Computed values

| compound | symmetry | theory | result |
|---|---|---|---|
| Na3NiRh3S8 | R-3m | r²SCAN | ab-plane hole mass 3.0 m_e; hole effective mass along c 1.7 m_e |
| monoclinic GaTlS2 | C2/c, No. 15 | r²SCAN+rVV10 | effective mass of holes along c* 0.20 m_e; m*_h,a 0.76 m_e; hole mass along the b-axis 0.76 m_e |
| Ag3SeF | P21/c, No. 14 | r²SCAN | hole effective mass at 9° from the a axis 0.37 m_e; hole mass along the b-axis 0.74 m_e; m* of holes at 9° from the normal to (001) 4.5 m_e |
| BaP2O6 | P21/c, No. 14 | r²SCAN | m* of holes at 2° from the c-axis 7.0 m_e; hole mass along the b-axis 14 m_e; effective mass of holes at 2° to the bc-plane normal 38 m_e |
| CsMnAs | P4/nmm | r²SCAN+rVV10 | ab-plane hole mass 0.60 m_e |
| Tm4Si2O7S3 | I41/amd | r²SCAN | ab-plane hole mass 1.5 m_e; hole effective mass along c 1.4 m_e |
| C12H10Br3N3O2 | P-1 | r²SCAN+rVV10 | hole mass along an axis tilted 17° from [110] 4.1 m_e; hole mass along an axis tilted 7° from [1−10] 9.6 m_e |
| RuTl2LiCl6 | P-3m1, No. 164 | r²SCAN+rVV10 | ab-plane hole mass 5.1 m_e; hole effective mass along c 11 m_e |
| Zn4ZrTiO8 | C2/m | r²SCAN | hole mass along the b-axis 0.83 m_e; effective mass of holes at 20° to the bc-plane normal 1.8 m_e; m* of holes at 20° from the c-axis 5.4 m_e |
| BaEu(OH)2Cl2 | P3m1 | r²SCAN | ab-plane hole mass 34 m_e |
| RhTl3Na2F9 | P-3m1, No. 164 | r²SCAN | ab-plane hole mass 3.3 m_e; hole effective mass along c 3.9 m_e |
| Li2CsI3 | P-4m2, No. 115 | r²SCAN+rVV10 | ab-plane hole mass 2.0 m_e; hole effective mass along c 25 m_e |
| C17H14O3 | Cmc21, No. 36 | r²SCAN+rVV10 | hole effective mass along c 7.0 m_e |
| TiCdRbCl6 | Cc, No. 9 | r²SCAN+U+rVV10 | hole mass along the b-axis 4.3 m_e; m*_h,a 14 m_e |
| Nb3In2Cl9 | C2/m, No. 12 | r²SCAN | hole mass along an axis tilted 4° from [101] 1.9 m_e; hole mass along the b-axis 2.2 m_e; hole mass along an axis tilted 14° from [10−1] 5.4 m_e |
| RhNiNaCl6 | P-31c, No. 163 | r²SCAN+U | ab-plane hole mass 5.2 m_e; hole effective mass along c 4.4 m_e |
| MnLi2Br5 | Cm, No. 8 | r²SCAN+U+rVV10 | m* of holes at 2° from the normal to (001) 1.1 m_e; hole effective mass at 2° from the a axis 3.6 m_e; hole mass along the b-axis 3.7 m_e |
| HgNa2Cl4 | Cmmm, No. 65 | r²SCAN+rVV10 | hole mass along the b-axis 1.9 m_e; hole effective mass along c 3.3 m_e; m*_h,a 5.5 m_e |
| ScSr3As3 | Cmce, No. 64 | r²SCAN+rVV10 | hole effective mass along c 0.55 m_e; m*_h,a 2.6 m_e; hole mass along the b-axis 5.7 m_e |
| CrMgGd2O6 | P-1, No. 2 | r²SCAN+U | hole mass along an axis tilted 12° from [011] 3.6 m_e; hole mass along an axis tilted 13° from [110] 5.3 m_e |
| AuCs6I2Br3 | C2/m, No. 12 | r²SCAN+rVV10 | hole mass along the b-axis 2.9 m_e; hole effective mass along c 39 m_e |
| C8H9NO6 | P-1 | r²SCAN+rVV10 | hole mass along an axis tilted 2° from [1−10] 1.9 m_e; hole mass along an axis tilted 13° from [110] 34 m_e |
| SrLiP | P63/mmc, No. 194 | r²SCAN | ab-plane hole mass 0.55 m_e; hole effective mass along c 0.61 m_e |
| NpLiNSe | R-3m, No. 166 | r²SCAN | ab-plane hole mass 1.1 m_e |